Calculated properties

With GGA-PBEsol, we obtain for LiLaRhSb [#216] a ΔH_f of -0.80 eV/atom.